According to HSEsol, Rh8Al7Sb (Fd-3m) (far pair) has a density of states within about 0.4 eV of the Fermi level of 0.445 states/eV per atom.